At the DFT (PBEsol) level, a neutral Hf vacancy in Hf2ZrTiO8 (C2/m) (36-atom cell) (remark: doubtful) shows a total spin moment m$_s$ of the cell of 3.942 μB.
At the rVV10 level, a Ni$_\text{As}$ center in AsNbO$_4$ (P-1, #2) (1 out of 6) shows a total spin moment m$_s$ of the cell of 3 μB and a max. atomic spin moment m$_s$ of 1.622 μB.